First-principles data

1. gas-phase reaction TaF4(NEt2) → TaHF4 + EtN=CHMe: transition-state theory on ωB97M-V//PBE0-D3(BJ) (remark: not checked against measurements; the saddle lies below the separated products) lg(k∞/s⁻¹) at T = 200 °C -5.6, lg(k∞/s⁻¹) at T = 300 °C -2.3, lg(k∞/s⁻¹) at T = 400 °C 0.0
2. zinc blende gallium arsenide (F-43m), Ga-on-As antisite, charge -1, spin 1/2, about C3v symmetry, nucleus: Ga with 1 Ga at 2.39 Å and 3 As at 2.46 to 2.50 Å, 2.39 Å from the atom with the most spin, mean of 3 alike: r²SCAN on HSE06 geometries (remark: rough, as it's sensitive to the k-mesh; the isotropic part lacks core polarization; in a test radical the isotropic part was over 25% off the all-electron value) isotropic hyperfine parameter a(⁶⁹Ga) 31.7 MHz, dipolar hyperfine coupling T(⁶⁹Ga) (A∥ = A_iso + 2T) 6.39 MHz
3. H2O2 adsorbed on hydroxylated monoclinic HfO2(-111), with 2.3 terminal OH and 2.3 bridging OH per nm², coverage 0.76 per nm², intact: rev-vdW-DF2//r²SCAN+rVV10 (remark: not checked against measurements) adsorption energy E_ads (negative = exothermic) -1.40 eV
4. 4H-SiC(0001), with one H on each top Si atom, after adsorbing 2.0 HCl per nm², 0.98 nm^2 surface supercell: HSE06//r²SCAN+rVV10 (remark: a rebuilt layer, which a real surface needn't reach; on the hexagonally stacked one of this polytype's two terraces; r2SCAN+rVV10 missed its lab check on level shifts) vacuum level shift relative to the unmodified surface, referenced to the electrostatic potential deep in the slab 0.23 eV
5. dissociation of adsorbed SiClF into SiCl* and F* on Si-terminated t-MoSi₂(112) (tetragonal): harmonic transition-state theory on rev-vdW-DF2 (remark: this method missed its lab check on barriers; the surface itself rearranges; the saddle has no imaginary mode on a rigid slab) log10 kb (s⁻¹ per site, unit coverages) at 300 °C 4.3
6. ZrAl (Cmcm), Zr_Al antisite paired with an Al interstitial, most stable of the geometries considered: r2SCAN defect relaxation volume (96-site supercell) 27.7 Å³
7. reaction Ru(cymene)(chd)* + O* → Ru(cyclo[C(C(CH3)2)CHCHC(CH3)CHCH])(chd)* + OH* on Ru(0001), chd: 1,3-cyclohexadiene, cymene: p-cymene: RPBE//rev-vdW-DF2 (remark: this method puts whole depositions too far uphill; a bond is so stretched that an adsorbate may be little more than its pieces) energy of reaction with all species adsorbed separately -0.66 eV
8. gas-phase electron-impact dissociative ionization CBr + e⁻ → C⁺ + Br + 2e⁻: CCSD(T)//ωB97X-D3(BJ) (remark: not checked against measurements) thermodynamic threshold (T = 0 K) 14.52 eV